Relaxed structures from a DFT study of interstitial Pd in HfZrO4 (P-1)

They can include metastable forms and reference structures, such as a clean host or a free molecule. Learned potentials proposed many of the starting structures, and made any amorphous part.

A periodic cell (Hf12O48PdZr12, charge +2), relaxed in r2SCAN with forces of up to 0.11 eV/Å left:
73
Lattice="-6.0065 5.1987 -5.2178 -6.0416 -5.2094 -5.2139 -3.3502 0.0228 10.493" pbc="T T T"
O -8.533 -0.857 -7.02
Zr -10.274 0.22 -6.709
Hf -7.427 -2.414 -6.293
Hf -7.379 2.811 -6.268
O -9.101 1.762 -6.024
O -10.927 -1.286 -5.316
O -6.298 1.273 -5.151
O -6.281 -3.94 -5.088
O -11.401 1.275 -5.079
O -8.142 -1.77 -4.399
O -8.106 3.45 -4.38
Hf -9.857 -2.822 -4.115
Hf -9.834 2.385 -4.11
Hf -4.763 2.449 -4.127
Zr -12.054 -0.232 -3.687
Zr -6.949 -0.233 -3.712
O -8.662 0.859 -3.428
O -10.465 -1.376 -2.699
O -5.312 -1.344 -2.742
O -5.334 3.858 -2.706
O -5.857 -3.836 -2.479
O -10.952 1.34 -2.474
O -5.788 1.353 -2.52
O -7.618 -0.871 -1.781
O -2.458 -0.834 -1.77
O -7.626 4.336 -1.758
O -12.737 -0.875 -1.728
Zr -9.351 0.204 -1.501
Zr -4.254 0.189 -1.501
Zr -14.428 0.229 -1.402
Hf -6.461 -2.386 -1.065
Hf -6.453 2.814 -1.072
O -8.177 -3.443 -0.778
O -8.178 1.744 -0.8
O -3.09 1.736 -0.825
O -10.041 -1.272 -0.091
O -4.887 -1.267 -0.093
O -10.508 1.281 0.115
O -5.391 1.266 0.13
O -12.397 -1.758 0.83
O -7.189 3.443 0.835
O -7.193 -1.727 0.856
Hf -8.891 -2.795 1.116
Hf -8.909 2.39 1.084
Zr -11.25 -0.219 1.498
Zr -6.024 -0.189 1.538
Zr -0.929 -0.207 1.537
O -7.783 -4.346 1.846
O -7.816 0.845 1.815
O -12.945 0.878 1.824
O -2.663 0.867 1.814
O -9.649 -1.347 2.486
O -4.493 -1.354 2.554
O -9.454 3.816 2.608
O -10.182 1.406 2.701
O -10.021 -3.837 2.828
O -4.966 1.342 2.78
O -6.855 -0.907 3.491
Zr -8.765 0.206 3.585
Zr -3.329 0.233 3.748
Hf -5.518 -2.451 4.164
Hf -5.518 2.839 4.157
O -7.326 1.735 4.413
O -7.273 -3.434 4.489
O -9.226 -1.282 5.121
O -3.984 -1.271 5.184
O -9.125 3.939 5.198
Pd -6.819 0.003 5.269
O -4.403 1.306 5.409
O -6.3 -1.726 6.125
Hf -8.111 -2.819 6.374
Zr -4.863 -0.179 6.945
O -6.776 0.922 7.041

A periodic cell (Hf12O48PdZr12, charge +4), relaxed in r2SCAN with forces of up to 0.23 eV/Å left:
73
Lattice="-6.0065 5.1987 -5.2178 -6.0416 -5.2094 -5.2139 -3.3502 0.0228 10.493" pbc="T T T"
O -8.6 -0.995 -7.104
Zr -10.233 0.205 -6.656
Hf -7.39 -2.428 -6.314
Hf -7.282 2.743 -6
O -9.002 1.624 -5.884
O -10.87 -1.283 -5.327
O -6.275 -3.918 -5.111
O -11.377 1.288 -5.063
O -6.165 1.274 -5.028
O -8.117 -1.727 -4.468
O -8.126 3.515 -4.354
Hf -4.855 -2.773 -4.187
Hf -9.81 -2.835 -4.129
Hf -9.832 2.379 -4.081
Zr -11.99 -0.2 -3.672
Zr -6.919 -0.235 -3.718
O -8.609 0.885 -3.397
O -5.336 -1.355 -2.747
O -10.437 -1.348 -2.709
O -5.267 3.861 -2.728
O -5.756 -3.87 -2.502
O -5.759 1.336 -2.477
O -10.91 1.345 -2.397
O -2.566 -1.239 -1.963
O -12.812 -0.934 -1.83
O -7.613 -0.917 -1.822
O -7.592 4.323 -1.793
Zr -9.275 0.159 -1.553
Zr -4.25 0.185 -1.52
Zr -14.407 0.278 -1.438
Hf -6.419 -2.4 -1.077
Hf -6.371 2.836 -1.138
O -8.121 -3.468 -0.763
O -2.976 1.591 -0.773
O -8.174 1.746 -0.823
O -4.856 -1.287 -0.117
O -10.012 -1.195 -0.086
O -5.353 1.29 0.101
O -10.596 1.45 0.414
O -7.115 3.527 0.748
O -12.365 -1.67 0.779
O -7.181 -1.683 0.793
Hf -8.688 2.437 0.994
Hf -8.823 -2.784 1.1
Zr -5.986 -0.182 1.506
Zr -11.095 -0.375 1.575
Zr -0.866 -0.186 1.555
O -2.562 0.931 1.837
O -7.734 -4.306 1.859
O -7.779 0.903 1.851
O -12.753 1.117 1.882
Pd -11.356 2.513 1.963
O -9.71 3.697 2.396
O -9.558 -1.398 2.539
O -4.454 -1.331 2.488
O -4.914 1.367 2.725
O -10.049 -3.91 2.778
O -10.191 1.263 2.975
O -6.761 -0.883 3.426
Zr -3.289 0.262 3.698
Zr -8.412 0.23 3.771
Hf -5.546 -2.317 4.072
Hf -5.537 2.842 4.117
O -7.257 -3.455 4.503
O -7.219 1.711 4.489
O -9.149 -1.264 5.131
O -4.038 -1.202 5.078
O -9.092 3.971 5.168
O -4.405 1.402 5.332
O -6.418 -1.568 5.981
Hf -7.969 2.413 6.383
Zr -5.05 0.031 6.692
O -6.774 0.946 7.122

A periodic cell (Hf12O48PdZr12), relaxed in r2SCAN with forces of up to 0.12 eV/Å left:
73
Lattice="-6.0065 5.1987 -5.2178 -6.0416 -5.2094 -5.2139 -3.3502 0.0228 10.493" pbc="T T T"
O -8.528 -0.855 -7.044
Zr -10.283 0.191 -6.748
Hf -7.399 -2.4 -6.347
Hf -7.306 2.851 -6.227
O -9.051 1.723 -6.022
O -10.924 -1.273 -5.324
O -6.336 -3.936 -5.149
O -11.394 1.274 -5.115
O -6.247 1.27 -5.1
O -8.113 -1.755 -4.412
O -8.083 3.439 -4.367
Hf -9.833 -2.818 -4.127
Hf -9.832 2.379 -4.137
Zr -12.047 -0.218 -3.687
Zr -6.942 -0.215 -3.71
O -8.668 0.864 -3.427
O -10.465 -1.362 -2.721
O -5.359 -1.352 -2.744
O -5.335 3.802 -2.694
O -5.873 -3.837 -2.504
O -5.838 1.336 -2.494
O -10.968 1.372 -2.497
O -7.644 -0.872 -1.785
O -7.619 4.34 -1.769
O -12.735 -0.856 -1.731
O -2.432 -0.756 -1.685
Zr -14.483 0.225 -1.467
Zr -9.375 0.209 -1.51
Zr -4.234 0.226 -1.51
Hf -6.479 -2.385 -1.088
Hf -6.458 2.804 -1.074
O -8.192 -3.469 -0.804
O -8.179 1.752 -0.802
O -3.09 1.797 -0.824
O -10.035 -1.328 -0.117
O -4.893 -1.286 -0.12
O -10.456 1.195 0.083
O -5.37 1.282 0.114
O -12.318 -1.846 0.847
O -7.225 -1.737 0.797
O -7.198 3.467 0.829
Hf -8.934 -2.825 1.093
Hf -8.924 2.407 1.102
Zr -11.185 -0.32 1.485
Zr -6.033 -0.22 1.5
Zr -0.883 -0.221 1.534
O -13.127 0.618 1.684
O -7.753 -4.311 1.829
O -7.753 0.884 1.804
O -2.633 0.864 1.784
Pd -11.748 2.307 1.938
O -9.587 -1.355 2.492
O -4.443 -1.347 2.496
O -9.434 3.913 2.574
O -10.069 -3.824 2.746
O -4.937 1.349 2.73
O -10.018 1.376 2.79
O -6.772 -0.894 3.373
Zr -8.467 0.222 3.718
Zr -3.347 0.216 3.713
Hf -5.589 -2.353 4.12
Hf -5.564 2.787 4.138
O -7.289 1.723 4.447
O -7.302 -3.418 4.452
O -9.198 -1.269 5.109
O -4.028 -1.301 5.125
O -9.086 3.955 5.202
O -4.454 1.252 5.345
O -6.536 -1.458 5.904
Hf -8.19 -2.776 6.28
Hf -8.036 2.374 6.372
Zr -5.102 -0.195 6.812
O -6.848 0.911 7.106

A periodic cell (Hf12O48PdZr12, charge -2), relaxed in r2SCAN with forces of up to 0.13 eV/Å left:
73
Lattice="-6.0065 5.1987 -5.2178 -6.0416 -5.2094 -5.2139 -3.3502 0.0228 10.493" pbc="T T T"
O -8.543 -0.827 -7.048
Zr -10.256 0.266 -6.834
Hf -7.382 -2.372 -6.337
Hf -7.493 2.758 -6.349
O -9.054 1.594 -5.791
O -10.944 -1.244 -5.31
O -6.451 -3.847 -5.192
O -6.262 1.246 -5.08
O -11.445 1.317 -5.073
O -8.168 -1.689 -4.442
O -8.17 3.492 -4.418
Hf -9.852 -2.78 -4.139
Hf -9.825 2.369 -4.072
Zr -6.921 -0.253 -3.69
Zr -12.056 -0.195 -3.68
O -8.623 0.909 -3.318
O -5.367 -1.393 -2.717
O -10.472 -1.324 -2.698
O -5.42 3.713 -2.656
O -5.885 -3.847 -2.485
O -5.85 1.294 -2.46
O -10.969 1.363 -2.451
O -12.804 -0.89 -1.767
O -7.666 -0.89 -1.768
O -2.548 -0.879 -1.825
O -7.645 4.341 -1.796
Zr -9.367 0.245 -1.469
Zr -4.259 0.208 -1.509
Hf -6.471 -2.388 -1.068
Hf -6.463 2.828 -1.063
O -3.108 1.792 -0.855
O -8.204 -3.436 -0.786
O -8.174 1.755 -0.763
O -4.912 -1.269 -0.099
O -10.018 -1.224 -0.078
O -5.383 1.301 0.13
O -10.491 1.36 0.157
O -7.244 -1.708 0.834
Pd -13.432 -0.377 0.821
O -7.217 3.513 0.82
O -12.103 -2.039 1
Hf -8.974 -2.789 1.11
Hf -8.913 2.439 1.123
Zr -6.041 -0.193 1.519
Zr -0.858 -0.197 1.463
Zr -11.079 -0.076 1.631
O -7.798 -4.299 1.814
O -7.741 0.919 1.813
O -2.631 0.923 1.775
O -12.463 1.612 2.297
O -4.46 -1.323 2.513
O -9.608 3.885 2.473
O -9.535 -1.323 2.556
O -10.139 -3.799 2.714
O -4.939 1.402 2.735
O -9.947 1.376 2.812
O -6.718 -0.787 3.424
Zr -8.56 -4.929 3.738
Zr -3.328 0.248 3.686
Zr -8.454 0.23 3.784
Hf -5.587 -2.322 4.144
Hf -5.549 2.829 4.184
O -7.36 -3.292 4.326
O -7.289 1.782 4.468
O -9.317 3.889 5.049
O -3.985 -1.248 5.103
O -9.17 -1.248 5.156
O -4.448 1.267 5.313
O -6.372 -1.595 5.933
Hf -7.992 -2.883 6.32
Hf -8.054 2.32 6.381
Zr -5.15 -0.201 6.729
O -6.936 0.809 7.054

A periodic cell (Hf12O48PdZr12, charge -4), relaxed in r2SCAN with forces of up to 0.16 eV/Å left:
73
Lattice="-6.0065 5.1987 -5.2178 -6.0416 -5.2094 -5.2139 -3.3502 0.0228 10.493" pbc="T T T"
O -8.513 -0.829 -6.956
Zr -10.238 0.224 -6.83
Hf -7.363 -2.388 -6.306
Hf -7.5 2.752 -6.32
O -9.047 1.59 -5.76
O -10.95 -1.28 -5.27
O -6.443 -3.858 -5.151
O -11.44 1.308 -5.069
O -6.273 1.231 -5.033
O -8.166 -1.714 -4.392
O -8.181 3.479 -4.383
Hf -9.858 -2.792 -4.093
Hf -9.828 2.346 -4.052
Hf -4.711 2.308 -4.068
Zr -12.067 -0.229 -3.688
Zr -6.932 -0.274 -3.638
O -8.641 0.893 -3.275
O -5.369 -1.41 -2.68
O -10.468 -1.31 -2.653
O -5.431 3.674 -2.587
O -5.904 -3.866 -2.462
O -11.01 1.345 -2.436
O -5.865 1.266 -2.421
O -12.915 -1.032 -1.96
O -2.556 -0.885 -1.792
O -7.671 4.317 -1.788
O -7.675 -0.916 -1.732
Zr -14.51 0.223 -1.484
Zr -4.261 0.198 -1.475
Zr -9.429 0.216 -1.419
Hf -6.465 -2.406 -1.039
Hf -6.499 2.809 -1.033
Hf -11.624 -2.281 -0.909
O -8.191 -3.456 -0.754
O -3.106 1.775 -0.82
O -8.178 1.702 -0.731
O -4.904 -1.274 -0.071
O -9.908 -1.295 -0.009
O -5.385 1.289 0.166
O -10.488 1.434 0.168
Pd -13.401 -0.37 0.772
O -7.259 3.508 0.772
O -7.206 -1.733 0.893
O -12.1 -2.09 1.134
Hf -8.972 -2.792 1.163
Hf -8.933 2.413 1.151
Zr -0.83 -0.214 1.499
Zr -6.038 -0.188 1.563
Zr -11.132 -0.092 1.643
O -7.791 -4.32 1.795
O -2.635 0.91 1.797
O -7.732 0.914 1.856
O -12.482 1.615 2.33
O -4.468 -1.343 2.54
O -9.649 3.872 2.485
O -9.51 -1.341 2.619
O -10.142 -3.819 2.741
O -4.926 1.432 2.773
O -9.939 1.382 2.853
O -6.689 -0.733 3.486
Zr -3.343 0.27 3.718
Zr -8.463 0.236 3.824
Hf -5.589 -2.328 4.161
O -7.401 -3.233 4.273
O -7.295 1.793 4.534
O -3.991 -1.223 5.122
O -9.33 3.86 5.093
O -9.167 -1.252 5.205
O -4.458 1.27 5.346
O -6.373 -1.617 5.957
Hf -7.989 -2.912 6.322
Zr -5.156 -0.197 6.746
O -6.964 0.778 7.086

A periodic cell (Hf12O48PdZr12, charge -3, atomic moments summing to 0.8 μB), relaxed in r2SCAN with forces of up to 0.21 eV/Å left:
73
Lattice="-6.0065 5.1987 -5.2178 -6.0416 -5.2094 -5.2139 -3.3502 0.0228 10.493" pbc="T T T"
O -8.525 -0.84 -6.957
Zr -10.238 0.237 -6.82
Hf -7.37 -2.387 -6.306
Hf -7.503 2.746 -6.319
O -9.048 1.58 -5.748
O -10.951 -1.267 -5.273
O -6.453 -3.86 -5.157
O -11.446 1.308 -5.056
O -6.268 1.227 -5.041
O -8.162 -1.715 -4.39
O -8.181 3.485 -4.383
Hf -9.852 -2.793 -4.105
Hf -4.71 2.301 -4.083
Hf -9.828 2.353 -4.046
Zr -6.923 -0.269 -3.651
Zr -12.067 -0.215 -3.671
O -8.629 0.895 -3.279
O -5.371 -1.405 -2.68
O -10.467 -1.329 -2.668
O -5.429 3.687 -2.611
O -5.901 -3.864 -2.459
O -10.983 1.346 -2.433
O -5.858 1.276 -2.424
O -12.826 -0.944 -1.818
O -2.551 -0.883 -1.792
O -7.653 4.326 -1.767
O -7.669 -0.902 -1.729
Zr -14.548 0.241 -1.462
Zr -4.261 0.199 -1.478
Zr -9.386 0.228 -1.432
Hf -6.468 -2.405 -1.042
Hf -6.476 2.812 -1.029
O -8.206 -3.445 -0.76
O -3.108 1.777 -0.822
O -8.176 1.725 -0.732
O -10.005 -1.259 -0.053
O -4.91 -1.28 -0.07
O -5.384 1.288 0.163
O -10.503 1.387 0.162
Pd -13.436 -0.355 0.81
O -7.236 3.492 0.83
O -7.233 -1.727 0.873
O -12.12 -2.057 1.04
Hf -8.981 -2.789 1.146
Hf -8.935 2.409 1.151
Zr -0.846 -0.209 1.495
Zr -6.045 -0.201 1.554
Zr -11.138 -0.078 1.68
O -7.803 -4.315 1.816
O -7.741 0.903 1.842
O -2.637 0.905 1.803
O -12.472 1.636 2.347
O -4.462 -1.339 2.543
O -9.625 3.874 2.493
O -9.522 -1.34 2.601
O -10.145 -3.811 2.738
O -4.939 1.404 2.77
O -9.943 1.381 2.853
O -6.705 -0.768 3.464
Zr -3.332 0.246 3.719
Zr -8.466 0.219 3.811
Hf -5.587 -2.333 4.167
Hf -5.561 2.836 4.232
O -7.378 -3.267 4.317
O -7.297 1.774 4.502
O -3.987 -1.243 5.128
O -9.328 3.856 5.089
O -9.167 -1.259 5.198
O -4.456 1.259 5.342
O -6.372 -1.606 5.958
Hf -7.989 -2.898 6.337
Zr -5.152 -0.205 6.755
O -6.948 0.795 7.084

A periodic cell (Hf12O48PdZr12, charge -1, atomic moments summing to 0.8 μB), relaxed in r2SCAN with forces of up to 0.18 eV/Å left:
73
Lattice="-6.0065 5.1987 -5.2178 -6.0416 -5.2094 -5.2139 -3.3502 0.0228 10.493" pbc="T T T"
O -8.531 -0.849 -7.034
Zr -10.289 0.2 -6.759
Hf -7.401 -2.403 -6.355
Hf -7.307 2.815 -6.277
O -9.05 1.697 -5.99
O -10.925 -1.265 -5.324
O -6.349 -3.941 -5.15
O -11.4 1.277 -5.114
O -6.235 1.266 -5.088
O -8.119 -1.75 -4.405
O -8.082 3.433 -4.378
Hf -9.832 -2.817 -4.125
Hf -9.827 2.379 -4.134
Zr -12.051 -0.219 -3.68
Zr -6.944 -0.206 -3.71
O -8.668 0.87 -3.412
O -10.457 -1.361 -2.717
O -5.367 -1.335 -2.749
O -5.342 3.802 -2.691
O -5.883 -3.83 -2.506
O -5.848 1.345 -2.488
O -10.969 1.374 -2.497
O -7.647 -0.866 -1.78
O -7.62 4.341 -1.771
O -12.718 -0.847 -1.724
O -2.433 -0.747 -1.668
Zr -14.493 0.217 -1.46
Zr -9.379 0.217 -1.499
Zr -4.232 0.232 -1.518
Hf -6.484 -2.385 -1.091
Hf -6.464 2.808 -1.067
O -8.195 -3.469 -0.808
O -8.18 1.752 -0.796
O -3.093 1.807 -0.822
O -10.024 -1.315 -0.107
O -4.892 -1.289 -0.129
O -10.459 1.212 0.086
O -5.362 1.286 0.109
O -7.226 -1.746 0.788
O -7.197 3.468 0.834
O -12.305 -1.835 0.858
Hf -8.943 -2.834 1.101
Hf -8.936 2.403 1.128
Zr -11.172 -0.286 1.519
Zr -6.028 -0.224 1.485
Zr -0.888 -0.234 1.519
O -13.167 0.592 1.661
O -7.754 -4.315 1.825
O -7.721 0.88 1.786
O -2.635 0.863 1.78
Pd -11.854 2.273 1.938
O -9.578 -1.369 2.503
O -4.427 -1.346 2.494
O -9.389 3.908 2.586
O -4.935 1.353 2.73
O -10.066 -3.83 2.751
O -9.903 1.337 2.808
O -6.757 -0.917 3.32
Zr -8.426 0.206 3.739
Zr -3.354 0.215 3.718
Hf -5.593 -2.349 4.134
Hf -5.552 2.794 4.156
O -7.314 -3.41 4.441
O -7.27 1.73 4.455
O -9.225 -1.27 5.108
O -4.021 -1.305 5.12
O -9.088 3.944 5.197
O -4.452 1.251 5.343
O -6.589 -1.377 5.814
Hf -8.199 -2.752 6.263
Hf -8.026 2.382 6.371
Zr -5.121 -0.244 6.828
O -6.851 0.923 7.119

A periodic cell (Hf12O48PdZr12, charge +1, atomic moments summing to 1 μB), relaxed in r2SCAN with forces of up to 0.13 eV/Å left:
73
Lattice="-6.0065 5.1987 -5.2178 -6.0416 -5.2094 -5.2139 -3.3502 0.0228 10.493" pbc="T T T"
O -8.551 -0.861 -7.036
Zr -10.304 0.163 -6.724
Hf -7.419 -2.389 -6.354
Hf -7.129 2.787 -6.141
O -8.944 1.632 -5.923
O -10.927 -1.282 -5.297
O -6.361 -3.958 -5.165
O -11.361 1.28 -5.112
O -6.181 1.272 -5.045
O -8.111 -1.753 -4.407
O -8.04 3.422 -4.354
Hf -9.832 -2.816 -4.098
Hf -9.813 2.386 -4.1
Zr -12.039 -0.219 -3.672
Zr -6.959 -0.211 -3.679
O -8.66 0.885 -3.371
O -5.407 -1.339 -2.756
O -10.457 -1.352 -2.693
O -5.305 3.835 -2.675
O -5.87 -3.848 -2.517
O -10.968 1.365 -2.464
O -5.81 1.359 -2.459
O -7.655 -0.858 -1.755
O -12.747 -0.848 -1.733
O -2.4 -0.788 -1.672
O -7.61 4.342 -1.744
Zr -14.484 0.227 -1.491
Zr -9.377 0.231 -1.467
Zr -4.245 0.235 -1.483
Hf -6.481 -2.381 -1.082
Hf -6.461 2.805 -1.044
O -8.194 -3.446 -0.796
O -8.192 1.756 -0.761
O -3.09 1.782 -0.818
O -10.02 -1.264 -0.076
O -4.861 -1.295 -0.118
O -5.362 1.274 0.141
O -10.521 1.304 0.183
O -7.19 -1.747 0.827
O -12.291 -1.775 0.884
O -7.187 3.454 0.862
Hf -8.921 -2.796 1.11
Hf -8.902 2.391 1.147
Zr -11.137 -0.228 1.548
Zr -6.005 -0.221 1.532
Zr -0.897 -0.218 1.557
O -12.986 0.791 1.733
O -7.773 -4.333 1.81
O -7.728 0.867 1.82
O -2.634 0.859 1.8
O -4.414 -1.356 2.529
O -9.572 -1.349 2.525
O -9.512 3.857 2.583
O -10.077 -3.826 2.741
Pd -12.366 2.61 2.667
O -9.975 1.35 2.822
O -4.925 1.362 2.758
O -6.722 -0.874 3.438
Zr -8.424 0.22 3.745
Zr -3.343 0.228 3.737
Hf -5.57 -2.377 4.164
Hf -5.55 2.825 4.163
O -7.343 -3.411 4.418
O -7.272 1.764 4.471
O -9.201 -1.263 5.111
O -4.021 -1.271 5.178
O -9.021 3.968 5.232
O -4.456 1.291 5.362
O -6.437 -1.623 5.988
Hf -8.254 -2.776 6.208
Hf -7.964 2.398 6.419
Zr -5.078 -0.154 6.789
O -6.832 0.87 7.101

A periodic cell (Hf12O48PdZr12, charge +3, atomic moments summing to 0.9 μB), relaxed in r2SCAN with forces of up to 0.13 eV/Å left:
73
Lattice="-6.0065 5.1987 -5.2178 -6.0416 -5.2094 -5.2139 -3.3502 0.0228 10.493" pbc="T T T"
O -8.568 -0.848 -7.031
Zr -10.352 0.108 -6.706
Hf -7.438 -2.39 -6.356
O -8.949 1.711 -6.073
O -10.936 -1.303 -5.293
O -6.381 -3.971 -5.177
O -11.325 1.274 -5.12
O -6.173 1.271 -5.049
O -8.114 -1.766 -4.416
O -8.051 3.418 -4.416
Hf -4.995 -2.795 -4.275
Hf -9.838 -2.825 -4.094
Hf -9.832 2.42 -4.094
Zr -12.035 -0.219 -3.668
Zr -6.976 -0.209 -3.688
O -8.679 0.888 -3.435
O -5.411 -1.347 -2.753
O -10.458 -1.352 -2.695
O -5.302 3.846 -2.678
O -5.864 -3.861 -2.526
O -10.966 1.372 -2.462
O -5.812 1.362 -2.47
O -7.657 -0.857 -1.767
O -7.631 4.312 -1.773
O -2.472 -0.919 -1.739
O -12.743 -0.846 -1.736
Zr -14.461 0.233 -1.488
Zr -9.377 0.221 -1.482
Zr -4.303 0.248 -1.485
Hf -6.488 -2.382 -1.078
Hf -6.48 2.793 -1.043
O -8.178 -3.468 -0.785
O -3.083 1.736 -0.825
O -8.202 1.75 -0.764
O -10.006 -1.262 -0.075
O -4.863 -1.292 -0.12
O -5.376 1.271 0.141
O -10.519 1.301 0.185
O -7.181 -1.742 0.83
O -12.298 -1.729 0.891
O -7.204 3.476 0.851
Hf -8.902 -2.784 1.109
Hf -8.894 2.391 1.144
Zr -6.005 -0.212 1.547
Zr -11.079 -0.239 1.55
Zr -0.921 -0.224 1.554
O -7.752 -4.304 1.838
O -12.91 0.927 1.804
O -7.725 0.865 1.832
O -2.639 0.857 1.802
O -9.57 -1.353 2.535
O -4.416 -1.363 2.527
O -9.518 3.87 2.592
O -10.081 -3.837 2.743
Pd -12.369 2.614 2.67
O -9.971 1.356 2.818
O -4.925 1.361 2.76
O -6.702 -0.877 3.501
Zr -3.348 0.228 3.733
Zr -8.406 0.218 3.753
Hf -5.55 -2.41 4.16
Hf -5.544 2.834 4.159
Hf -10.387 2.805 4.34
O -7.331 -3.408 4.481
O -7.269 1.777 4.48
O -9.209 -1.262 5.114
O -4.057 -1.265 5.186
O -9.001 3.98 5.242
O -4.446 1.312 5.358
O -6.433 -1.703 6.138
Hf -7.943 2.399 6.421
Zr -5.03 -0.099 6.772
O -6.815 0.856 7.096

A periodic cell (Hf12O48PdZr12, charge +3, atomic moments summing to 0.9 μB), relaxed in r2SCAN with forces of up to 0.14 eV/Å left:
73
Lattice="-6.0065 5.1987 -5.2178 -6.0416 -5.2094 -5.2139 -3.3502 0.0228 10.493" pbc="T T T"
O -8.475 -0.834 -7.008
Zr -10.266 0.19 -6.697
Hf -7.381 -2.379 -6.259
Hf -7.392 2.802 -6.284
O -9.09 1.732 -6.037
O -10.894 -1.257 -5.299
O -6.291 -3.912 -5.142
O -11.392 1.273 -5.078
O -6.239 1.281 -5.083
O -8.117 -1.719 -4.389
O -8.105 3.453 -4.395
Hf -9.832 -2.807 -4.102
Hf -4.785 -2.717 -4.111
Hf -9.819 2.4 -4.109
Hf -4.739 2.374 -4.105
Zr -12.019 -0.175 -3.68
Zr -6.937 -0.19 -3.669
O -8.665 0.882 -3.39
O -10.51 -1.345 -2.65
O -5.338 -1.328 -2.694
O -5.273 3.877 -2.733
O -5.769 -3.838 -2.51
O -5.822 1.381 -2.472
O -10.97 1.349 -2.43
O -7.633 -0.869 -1.751
O -2.491 -0.843 -1.802
O -7.578 4.343 -1.774
O -12.86 -0.884 -1.679
Zr -9.329 0.24 -1.462
Zr -4.231 0.238 -1.482
Hf -6.448 -2.377 -1.058
Hf -6.425 2.825 -1.055
O -8.164 -3.464 -0.771
O -8.14 1.774 -0.769
O -3.053 1.774 -0.797
O -4.884 -1.269 -0.092
O -9.988 -1.27 -0.018
Pd -12.819 0.019 0.058
O -5.355 1.296 0.146
O -10.412 1.308 0.198
O -12.319 -1.682 0.918
O -7.184 -1.749 0.852
O -7.154 3.494 0.874
Hf -8.898 -2.804 1.1
Hf -8.851 2.424 1.121
Zr -6.007 -0.211 1.536
Zr -0.907 -0.213 1.515
Zr -10.829 -0.169 1.734
O -7.804 -4.349 1.849
O -12.775 0.923 1.794
O -2.604 0.895 1.805
O -7.748 0.868 1.854
O -4.416 -1.354 2.526
O -9.613 3.868 2.494
O -9.443 -1.377 2.628
O -10.189 -3.783 2.705
O -4.901 1.355 2.748
O -9.981 1.38 2.835
O -6.689 -0.852 3.505
Zr -8.801 -4.988 3.598
Zr -3.301 0.217 3.723
Zr -8.375 0.254 3.826
Hf -5.499 -2.346 4.159
Hf -5.453 2.743 4.163
O -7.31 -3.479 4.416
O -7.227 1.807 4.495
O -3.999 -1.254 5.138
O -9.182 3.94 5.132
O -9.126 -1.248 5.208
O -4.463 1.299 5.338
O -6.362 -1.756 6.051
Zr -5.212 -0.204 6.72
O -6.9 0.902 7.041

A periodic cell (Hf12O48PdZr12, charge +3, atomic moments summing to 0.9 μB), relaxed in r2SCAN with forces of up to 0.31 eV/Å left:
73
Lattice="-6.0065 5.1987 -5.2178 -6.0416 -5.2094 -5.2139 -3.3502 0.0228 10.493" pbc="T T T"
O -8.549 -0.873 -6.968
Zr -10.282 0.225 -6.708
Hf -7.409 -2.416 -6.269
Hf -7.363 2.789 -6.279
O -9.083 1.756 -6.018
O -10.985 -1.273 -5.266
O -6.317 -3.938 -5.077
O -11.39 1.305 -5.09
O -6.229 1.273 -5.122
O -8.13 -1.755 -4.372
O -8.076 3.457 -4.382
Hf -9.847 -2.792 -4.107
Hf -9.804 2.417 -4.119
Zr -6.929 -0.227 -3.681
Zr -11.989 -0.106 -3.677
O -8.661 0.875 -3.421
O -5.333 -1.354 -2.701
O -5.341 3.844 -2.691
O -10.458 -1.33 -2.637
O -5.87 -3.843 -2.467
O -10.98 1.38 -2.496
O -5.827 1.363 -2.482
O -2.461 -0.85 -1.791
O -7.631 -0.841 -1.756
O -12.745 -0.887 -1.68
O -7.622 4.349 -1.706
Zr -9.364 0.226 -1.525
Zr -4.246 0.212 -1.502
Hf -6.48 -2.373 -1.069
Hf -6.448 2.788 -1.075
O -8.215 -3.424 -0.755
Hf -11.354 -2.369 -0.829
O -8.236 1.787 -0.798
O -3.093 1.753 -0.793
O -4.887 -1.26 -0.092
O -9.934 -1.221 0.025
O -10.63 1.241 0.075
O -5.413 1.296 0.143
O -12.322 -1.772 0.904
O -7.193 -1.728 0.869
Hf -9.208 2.385 0.926
O -7.304 3.492 0.872
Hf -8.875 -2.813 1.193
Zr -5.987 -0.238 1.522
Zr -0.914 -0.202 1.547
Zr -11.202 -0.206 1.626
O -7.816 0.921 1.792
O -2.693 0.862 1.834
O -7.75 -4.339 1.879
O -12.936 0.858 1.856
O -4.467 -1.325 2.525
O -9.581 -1.356 2.6
O -9.49 3.801 2.555
O -10.107 1.351 2.738
Pd -7.272 2.626 2.66
O -10.089 -3.85 2.798
O -5.015 1.426 2.77
O -6.805 -0.832 3.447
Zr -3.312 0.224 3.743
Zr -8.568 -4.932 3.804
Zr -8.577 0.132 3.781
Hf -5.681 -2.364 4.129
O -7.223 1.749 4.444
O -7.366 -3.44 4.454
O -4.092 -1.261 5.119
O -9.17 -1.281 5.195
O -9.104 3.937 5.179
O -4.423 1.294 5.418
O -6.335 -1.756 6.082
Hf -8.074 -2.8 6.394
Hf -8.069 2.444 6.395
Zr -5.2 -0.188 6.795
O -6.9 0.876 7.02
